DFT results

r²SCAN run on Mg2Au2Sb (P4/mbm) finished: elastic stiffness constant C11 = 108 GPa, elastic stiffness constant C12 = 79.6 GPa, elastic stiffness constant C13 = 67.8 GPa, elastic stiffness constant C33 = 83.6 GPa, elastic stiffness constant C44 = 32.4 GPa, elastic stiffness constant C66 = 24.2 GPa
r²SCAN+rVV10 run on Rb4YNp3S8 (R-3m) finished: E_f = -1.99 eV atom⁻¹
r²SCAN+rVV10 run on BaRh2F12 (P-1) finished: B/G = 1.72, speed of longitudinal sound waves = 3.29 km/s, transverse speed of sound = 1.88 km/s, average sound speed v_avg = 2.09 km/s, Debye temperature = 262 K, minimum lattice thermal conductivity = 0.70 W m⁻¹ K⁻¹
HSE06 run on MgSnP2O7 (P-1) finished: calculated minimum direct energy gap = 4.81 eV, calculated band gap with SOC = 4.77 eV, calculated lowest direct energy gap with spin–orbit effects = 4.77 eV
r²SCAN+U run on Rb2CrU3O12 (R-3m) finished: m_h* (ab plane) = 3.2 m_e, hole effective mass along the c axis = 2.3 m_e
r²SCAN+U run on MnTi3O8 (P6_3mc) finished: first-neighbor distance r(Mn–O) = 1.87 Å, first-neighbor distance r(Ti–O) = 1.94 Å
r²SCAN run on La2PtGe2 (C2/m) finished: n(La 5d) per atom summed over filled states = 2.0, normalized first moment of the occupied La 5d projected density of states about E_F = -2.54 eV, n(La 4f) per atom summed over filled states = 0.2, normalized first moment of the occupied La 4f projected density of states about E_F = -1.92 eV, n(Pt 5d) per atom summed over filled states = 8.9, normalized first moment of the occupied Pt 5d projected density of states about E_F = -3.69 eV
r²SCAN+rVV10 run on C10H10F4N3NbO (Cc) finished: elastic stiffness constant C11 = 37.7 GPa, elastic stiffness constant C12 = 13.7 GPa, elastic stiffness constant C13 = 15.5 GPa, elastic stiffness constant C22 = 55.3 GPa, elastic stiffness constant C23 = 14.2 GPa, elastic stiffness constant C33 = 21.0 GPa